Computed values

* Al5P4As (Cm), (010) surface, 7.8 Å film: TM VBM depth below vacuum 5.73 eV
* InSeF (C2/m), sheet, 2 layers: HSE06+D3 VBM depth below vacuum 6.71 eV